{"compound": "ordered Ge₀.₉Si₀.₁", "space_group": "Cm, monoclinic", "system": "neutral Ge vacancy (V_Ge) (site 4 of 9), 30-atom cell", "method": "r2SCAN", "remark": "doubtful", "net spin moment of the cell [μB]": 0.222, "largest spin moment on one atom [μB]": 0.043}
{"compound": "CuAu-ordered GaP₀.₅As₀.₅", "system": "neutral H interstitial (Hᵢ), 32-atom cell", "method": "revPBE", "remark": "doubtful: the moment doesn't fit the electron count, so bands are partly filled on this k-mesh", "net spin moment of the cell [μB]": 0.647, "largest spin moment on one atom [μB]": 0.088}
{"compound": "beta-Sn₃N₄", "space_group": "P6₃/m, hexagonal", "system": "Ga replacing Sn (Ga_Sn), 1 in 12", "method": "PBE+D3", "remark": "doubtful", "net spin moment of the cell [μB]": 0.000, "largest spin moment on one atom [μB]": 0.000}
{"compound": "ZnGaInO₄", "space_group": "R3m, rhombohedral", "system": "neutral Ga vacancy (V_Ga), 28-atom cell", "method": "PBE", "net spin moment of the cell [μB]": 3, "largest spin moment on one atom [μB]": 0.262}
{"compound": "ordered GaTe₀.₇₅S₀.₂₅", "space_group": "P1, triclinic", "system": "Fe replacing Ga (Fe_Ga) (site 4 of 4), 1 in 16", "method": "PBEsol", "remark": "doubtful: the moment doesn't fit the electron count, so bands are partly filled on this k-mesh", "net spin moment of the cell [μB]": 4.35, "largest spin moment on one atom [μB]": 3.098}
{"compound": "InGaSSe", "system": "As substituting for S in a sheet, 1 in 9", "method": "PBE", "remark": "doubtful", "net spin moment of the cell [μB]": 1}
{"compound": "MnRb₂S₂", "space_group": "Ibam, orthorhombic", "system": "Ba replacing Rb (Ba_Rb), 12.5% Ba", "method": "PBEsol", "net spin moment of the cell [μB]": 19, "largest spin moment on one atom [μB]": 4.154}
{"compound": "Cd5HgS3Te3", "space_group": "P3m1", "system": "As substituting for Te (site 2 of 3), 1 in 9", "method": "r2SCAN", "remark": "doubtful", "net spin moment of the cell [μB]": 0.311, "largest spin moment on one atom [μB]": 0.049}
{"compound": "VAlO₄", "space_group": "I-4m2, tetragonal", "system": "Zn replacing Al (Zn_Al), 1 in 5", "method": "LDA", "remark": "doubtful", "net spin moment of the cell [μB]": 0.000, "largest spin moment on one atom [μB]": 0.000}
{"compound": "SnO₂", "system": "P replacing O (P_O) in a sheet, 12.5% P", "method": "PBEsol", "net spin moment of the cell [μB]": 1, "largest spin moment on one atom [μB]": 0.294}
{"compound": "Al₃ScO₆", "space_group": "R3, rhombohedral", "system": "neutral Al vacancy (V_Al) (site 3 of 3), 40-atom cell", "method": "PBEsol", "net spin moment of the cell [μB]": 3, "largest spin moment on one atom [μB]": 0.292}
{"compound": "ordered Ga₀.₅Al₀.₅N", "space_group": "P3m1, trigonal", "system": "neutral Al vacancy (V_Al), 36-atom cell", "method": "PBEsol", "remark": "doubtful: the moment doesn't fit the electron count, so bands are partly filled on this k-mesh", "net spin moment of the cell [μB]": 0.585, "largest spin moment on one atom [μB]": 0.467}
{"compound": "Ga₃In₂PAs₄", "space_group": "Cm, monoclinic", "system": "Fe replacing Ga (Fe_Ga) (site 2 of 3), 1 in 9", "method": "PBEsol", "remark": "doubtful: the moment doesn't fit the electron count, so bands are partly filled on this k-mesh", "net spin moment of the cell [μB]": 3.179, "largest spin moment on one atom [μB]": 2.642}
{"compound": "GaSe", "system": "Hg replacing Ga (Hg_Ga) in a sheet, under -1% of biaxial strain in its plane, 12.5% Hg", "method": "PBE+D3(BJ)", "remark": "doubtful: the moment doesn't fit the electron count, so bands are partly filled on this k-mesh", "net spin moment of the cell [μB]": 0.750, "largest spin moment on one atom [μB]": 0.099}
{"compound": "Li3VO4", "space_group": "Pmn21", "system": "neutral V vacancy, 32-atom cell", "method": "r2SCAN", "net spin moment of the cell [μB]": 1, "largest spin moment on one atom [μB]": 0.463}
{"compound": "Sn₃HfO₈", "space_group": "P2/m, monoclinic", "system": "N replacing O (N_O) (site 3 of 4), 12.5% N", "method": "WC", "net spin moment of the cell [μB]": 1, "largest spin moment on one atom [μB]": 0.634}